Crystal; Symmetry; Case; Method; Shortest distance between the two Br atoms [Å]
Sc6Te5BrS6; P-1, No. 2; distant pair; r²SCAN; 5.431
Pd3Nb6S16Br2; P1, No. 1; middle dopant pair; r²SCAN+D3(BJ); 4.529
La26As13Te11Br2; P1, No. 1; distant pair; r²SCAN; 7.560